{"compound": "CaF4O4P2", "space_group": "C2/c", "method": "r2SCAN+rVV10", "ΔH_f [eV per atom]": -2.91}
{"compound": "MgMn2Na2O6", "space_group": "R-3", "method": "r2SCAN+U", "V/N [Å3/atom]": 10.9}
{"compound": "Li2BaCaN2", "space_group": "P-4m2", "method": "AFQMC on cohesion (with the RPA's size correction)", "AFQMC cohesive energy [eV per atom]": 3.38, "proportion of the cohesion energy arising from correlation effects [%]": 53}
{"compound": "CdGeSr", "space_group": "Pnma", "method": "r2SCAN", "net magnetic moment μ [μ_B/atom]": 0.00}
{"compound": "Ge3La2Zn", "space_group": "P6/mmm", "method": "r2SCAN", "density ρ [g/cc]": 6.69, "energy relative to the most stable decomposition products [meV atom⁻¹]": 28, "cohesion energy [eV per atom]": 4.27, "N(E_F) [per eV per atom]": 0.35}
{"compound": "Sr4CoO5", "space_group": "P21/m", "method": "r2SCAN", "V/N [Å3/atom]": 16.1}
{"compound": "Ga2GeRe", "space_group": "P42/mnm", "method": "PBE", "V/N [Å3/atom]": 18.8}
{"compound": "Ba2HgI2O2", "space_group": "C2/m", "method": "HSE06", "theoretical band gap [eV]": 4.28}
{"compound": "Ca2CrF6", "space_group": "Cmmm", "method": "PBE", "density ρ [g/cc]": 3.20, "energy relative to the most stable decomposition products [meV atom⁻¹]": 64, "cohesion energy [eV per atom]": 5.00}
{"compound": "As2Se2Te", "space_group": "P21/c", "method": "r2SCAN+rVV10", "V/N [Å3/atom]": 27.6}
{"compound": "Mn2O8V3", "space_group": "C2/m", "method": "r2SCAN+U", "net magnetic moment μ [μ_B/atom]": 1.00}
{"compound": "N2Nd4S3", "space_group": "Pnnm", "method": "PBE", "V/N [Å3/atom]": 22.7}
{"compound": "ordered Ba0.5Sr0.5RuO3", "space_group": "I4/mmm", "method": "r2SCAN", "net magnetic moment μ [μ_B/atom]": 0.40}
{"compound": "Ca3AsN", "space_group": "Pm-3m", "method": "r2SCANh", "theoretical E_g (direct) [eV]": 1.59, "density ρ [g/cc]": 3.26}
{"compound": "NaThReH6", "space_group": "F-43m", "method": "r2SCAN", "density ρ [g/cc]": 7.91, "energy relative to the most stable decomposition products [meV atom⁻¹]": -61, "cohesion energy [eV per atom]": 3.63}
{"compound": "Ca2Ge", "space_group": "Fm-3m", "method": "PBE", "density ρ [g/cc]": 2.71, "energy relative to the most stable decomposition products [meV atom⁻¹]": 17, "cohesion energy [eV per atom]": 3.12}
{"compound": "Y4Ni4Si7", "space_group": "Cmcm", "method": "r2SCAN", "net magnetic moment μ [μ_B/atom]": 0.00}
{"compound": "Cu2Sb2Si2O11", "space_group": "C2/m", "method": "r2SCAN+D4", "remark": "the magnetic order is undecided", "largest atomic magnetic moment [μB]": 0.69, "saturation magnetization [T]": 0.09, "magnetic energy difference ΔE = E_other − E_FM (lowest-energy other order) [meV per magnetic atom]": 0.0}
{"compound": "Y3CHSe2", "space_group": "R3m", "method": "r2SCAN", "electronic dielectric permittivity ε_el (r2SCAN meta-GGA)": 9.99}
{"compound": "AlInS3", "space_group": "R3c", "method": "r2SCAN", "V/N [Å3/atom]": 19.5}
{"compound": "CaO3Re", "space_group": "P-1", "method": "r2SCAN", "density ρ [g/cc]": 7.34, "energy relative to the most stable decomposition products [meV atom⁻¹]": 129, "cohesion energy [eV per atom]": 5.84}
{"compound": "Hg3O12Ti5", "space_group": "P2", "method": "PBE", "net magnetic moment μ [μ_B/atom]": 0.00}
{"compound": "CoMnP2", "space_group": "Pmc21", "method": "r2SCAN", "ΔH_f [eV per atom]": -0.53}
{"compound": "AlLuZn", "space_group": "P63mc", "method": "r2SCAN", "density ρ [g/cc]": 7.68, "energy relative to the most stable decomposition products [meV atom⁻¹]": -8, "cohesion energy [eV per atom]": 3.62, "N(E_F) [per eV per atom]": 0.19}
{"compound": "FeHfO13Ta4", "space_group": "Amm2", "method": "PBE", "net magnetic moment μ [μ_B/atom]": 0.00}
{"compound": "Be2O5Ti2", "space_group": "C2/m", "method": "PBE", "net magnetic moment μ [μ_B/atom]": 0.00}
{"compound": "Cu2MgO4Zr", "space_group": "I-4m2", "method": "r2SCANh", "net magnetic moment μ [μ_B/atom]": 0.00}
{"compound": "Ir2NaSi2", "space_group": "I4/mmm", "method": "r2SCAN", "ΔH_f [eV per atom]": -0.67}
{"compound": "BrCsF6", "space_group": "R-3", "method": "r2SCAN+rVV10", "ΔH_f [eV per atom]": -1.64}
{"compound": "FeO12Tc3", "space_group": "R-3c", "method": "HSE06", "theoretical E_g (direct) [eV]": 3.90}
{"compound": "CdMgPd", "space_group": "P-3m1", "method": "r2SCAN", "net magnetic moment μ [μ_B/atom]": 0.00}
{"compound": "Sr2SiS4", "space_group": "P21", "method": "PBE", "net magnetic moment μ [μ_B/atom]": 0.00}